Simulation summary

Y₃GaN (space group No. 166), silicon replacing gallium, substituted fraction x = 1/7 by PBEsol => electronic density of states near the Fermi level (within about 0.4 eV) 0.381 states/eV per atom
HfTa₅C₅ (space group No. 12) by HSE06 => electronic density of states near the Fermi level (within about 0.4 eV) 0.257 states/eV per atom
La2Ni2Ga (space group C2/c) by HSE06 => electronic density of states near the Fermi level (within about 0.4 eV) 0.521 states/eV per atom
Pt7Ag5 (space group P2/m), Pd substituting for Ag (next to 5 Ag and 7 Pt), 1 in 10 by PBEsol => electronic density of states near the Fermi level (within about 0.4 eV) 0.896 states/eV per atom
Ge₆Si₅C (space group No. 6), phosphorus replacing germanium (site 2 of 6), substituted fraction x = 1/12 by r2SCAN+SOC => electronic density of states near the Fermi level (within about 0.4 eV) 0.128 states/eV per atom
Ir4Si5 (space group P21/m) by MS-B86bl => electronic density of states near the Fermi level (within about 0.4 eV) 0.179 states/eV per atom
HfTi₂VSi₈ (space group No. 1) by HSE12 => electronic density of states near the Fermi level (within about 0.4 eV) 0.230 states/eV per atom
Hf₃Zr₃In (space group No. 176) by optB88-vdW => electronic density of states near the Fermi level (within about 0.4 eV) 1.060 states/eV per atom
Hf₄ZnGeC₂ (space group No. 187), tantalum replacing hafnium (site 2 of 2), substituted fraction x = 1/16 by MS1 => electronic density of states near the Fermi level (within about 0.4 eV) 0.383 states/eV per atom
Y₈SiSe₃S₄ (space group No. 166) by vdW-DF3-opt1 => electronic density of states near the Fermi level (within about 0.4 eV) 0.383 states/eV per atom
Ta₂GaC MAX phase, lithium replacing tantalum, substituted fraction x = 1/16 by r2SCAN => electronic density of states near the Fermi level (within about 0.4 eV) 0.304 states/eV per atom
Zr₄GaSb (space group No. 124), mercury replacing gallium, substituted fraction x = 1/4 by r2SCAN+SOC => electronic density of states near the Fermi level (within about 0.4 eV) 0.668 states/eV per atom
La₄BiAsSe₂ (space group No. 10) by HISS => electronic density of states near the Fermi level (within about 0.4 eV) 0.348 states/eV per atom
RuB (space group No. 71), iron replacing ruthenium, 12.5% Fe doping by PBEsol => electronic density of states near the Fermi level (within about 0.4 eV) 0.359 states/eV per atom
Ba₃CaIr₂O₉ (space group No. 164) by optB88-vdW => electronic density of states near the Fermi level (within about 0.4 eV) 0.502 states/eV per atom, spin polarization near the Fermi level 2.39 %, largest local spin magnetic moment μ_spin 0.930 μ_B
Hf4PtPd (space group P4/mmm), Al substituting for Pt, 1 in 4 by HSE06 => electronic density of states near the Fermi level (within about 0.4 eV) 0.493 states/eV per atom
Ti3Ta3Ge4 (space group C2), neutral Ge-on-Ta antisite (6-fold site), 30-atom cell by PBEsol => electronic density of states near the Fermi level (within about 0.4 eV) 0.482 states/eV per atom
Y₃NiSn₅ (space group No. 157), neutral tin-site vacancy (10-fold site), 27-atom supercell by PBEsol => electronic density of states near the Fermi level (within about 0.4 eV) 0.619 states/eV per atom
Ni3Al2ZnGa (space group C2/m) by r2SCAN => electronic density of states near the Fermi level (within about 0.4 eV) 0.468 states/eV per atom, mixing energy relative to Ni₃Zn₃Ga and Ni₃Al₃Ga in the R-3m structure 5.316 meV per atom
Mg₅AgZn₂ (space group No. 69) by LDA => electronic density of states near the Fermi level (within about 0.4 eV) 0.330 states/eV per atom
NiAl3 (space group Pmmm), Zn substituting for Al (next to 10 Al and 2 Ni), 1 in 24 by PBEsol => electronic density of states near the Fermi level (within about 0.4 eV) 0.374 states/eV per atom
Nb₃Mo₅ (space group No. 229) by r2SCAN+SOC => electronic density of states near the Fermi level (within about 0.4 eV) 0.545 states/eV per atom
Pd₃Sn₄ (space group No. 12) by r2SCAN => electronic density of states near the Fermi level (within about 0.4 eV) 0.347 states/eV per atom
TiMo3S2Se6 (space group Cm), As substituting for S (next to 3 Mo), 1 in 4 by rVV10 => electronic density of states near the Fermi level (within about 0.4 eV) 0.505 states/eV per atom